At the PBEsol level, YCr(BO3)2 (R-3) shows a frontier d-electron bandwidth W of 0.38 eV, a magnitude of the largest tight-binding hopping matrix element of the frontier d bands of 0.032 eV and an on-site energy spread within the frontier d manifold of 0.03 eV.